Computed values

Crystal; Space group; Case; Method; Remark; Result
Hf3Ru4Fe; P4/mmm; neutral Ru on the Hf site (8-fold site), 32-atom cell; DFT-r2SCAN; -; "mean density of states in a window of roughly ±0.4 eV centred on EF 0.427 states/eV per atom; electron spin polarization in an energy window around EF 9.74 %; net spin magnetisation per cell 18.79 μB; largest atomic spin magnetic moment 3.491 μB"
Hf3ZrS7Te; Pm; neutral Zr on the Hf site (next to 4 S), 24-atom cell; r²SCAN+D3(BJ); doubtful: the average over energy may be far from the value at the Fermi level itself, and can even change the other way; mean density of states in a window of roughly ±0.4 eV centred on EF 0.127 states/eV per atom
MoVSn2S8; P3m1; Br at the S position (site 2 of 8), 1 in 32; DFT (LDA); -; "mean density of states in a window of roughly ±0.4 eV centred on EF 0.315 states/eV per atom; net spin magnetisation per cell 2.4 μB; largest atomic spin magnetic moment 0.609 μB"
B2 PdCu; Pm-3m; As substituting for Pd, 1 in 16; DFT-PBEsol; doubtful; mean density of states in a window of roughly ±0.4 eV centred on EF 0.715 states/eV per atom
Ir4Cu3O12; Im-3; neutral Cu on the Ir site, 38-atom cell; DFT-r2SCAN; -; mean density of states in a window of roughly ±0.4 eV centred on EF 0.661 states/eV per atom
CaAu2GaAl; P4/nmm; neutral vacant Al site, 30-atom cell; DFT-r2SCAN; -; mean density of states in a window of roughly ±0.4 eV centred on EF 0.413 states/eV per atom
RuPdP; F-43m; -; LAK; -; mean density of states in a window of roughly ±0.4 eV centred on EF 0.421 states/eV per atom
Ta3V2CN4; P-6m2; neutral vacant N site (next to 6 Ta), 40-atom cell; r²SCAN+SOC; -; mean density of states in a window of roughly ±0.4 eV centred on EF 0.337 states/eV per atom
MgPdGa; Pnma; -; r²SCAN+SOC; -; mean density of states in a window of roughly ±0.4 eV centred on EF 0.294 states/eV per atom
Ba2IrO6; P63mc; Fe substituting for Ir, 1 in 4; HSE12; -; "mean density of states in a window of roughly ±0.4 eV centred on EF 0.190 states/eV per atom; electron spin polarization in an energy window around EF -37.20 %; net spin magnetisation per cell 5.39 μB; largest atomic spin magnetic moment 2.234 μB"
AuSn4Sb3; Pmn2_1; In at the Sn position (site 1 of 3), 1 in 16; DFT-PBEsol; -; mean density of states in a window of roughly ±0.4 eV centred on EF 0.248 states/eV per atom
Hf2NbC3; P-3m1; Ta substituting for Hf, 1 in 8; DFT-HSE06; -; mean density of states in a window of roughly ±0.4 eV centred on EF 0.195 states/eV per atom
LaPtAs; P6_3/mmc; -; MS-PBEl; -; mean density of states in a window of roughly ±0.4 eV centred on EF 0.348 states/eV per atom
A15 Nb3Ge; Pm-3n; Ta at the Nb position, 1 in 24; DFT-PBEsol; -; mean density of states in a window of roughly ±0.4 eV centred on EF 1.092 states/eV per atom
Pd2AuGa2; P4/mbm; -; DFT-HSE06; -; mean density of states in a window of roughly ±0.4 eV centred on EF 0.239 states/eV per atom
In4Al2N5As; Cm; -; r²SCAN+rVV10; -; mean density of states in a window of roughly ±0.4 eV centred on EF 0.066 states/eV per atom
MoNi9Ga2; P4/mmm; -; DFT-HSE06; -; mean density of states in a window of roughly ±0.4 eV centred on EF 0.346 states/eV per atom
Nb2IrSi2; C2/m; Al substituting for Si (next to 1 Ir, 7 Nb and 1 Si), 1 in 12; SCAN+rVV10; -; mean density of states in a window of roughly ±0.4 eV centred on EF 0.449 states/eV per atom
T′-La2CuO4; I4/mmm; Au substituting for Cu, 1 in 5; r²SCAN+SOC; -; mean density of states in a window of roughly ±0.4 eV centred on EF 0.109 states/eV per atom
Ag5Pb2O6; P-31m; As at the Pb position, 16.7% As; DFT-PBEsol; -; mean density of states in a window of roughly ±0.4 eV centred on EF 0.140 states/eV per atom
Ti6VSb2; P-62m; neutral V-on-Sb antisite, 27-atom cell; SCAN+rVV10; -; mean density of states in a window of roughly ±0.4 eV centred on EF 1.032 states/eV per atom
Ga3Al5N7As; Cm; neutral vacant N site (site 1 of 7), 32-atom cell; BLYP; -; mean density of states in a window of roughly ±0.4 eV centred on EF 0.102 states/eV per atom
FeCo5B2; P2_1; -; DFT-r2SCAN; -; "mean density of states in a window of roughly ±0.4 eV centred on EF 0.717 states/eV per atom; electron spin polarization in an energy window around EF -60.04 %; largest atomic spin magnetic moment 2.622 μB; mixing enthalpy with respect to Pnma Fe3B and Pnma Co3B -6.083 meV/atom"
NiAgCu2In2; P3m1; -; HSEsol; -; mean density of states in a window of roughly ±0.4 eV centred on EF 0.257 states/eV per atom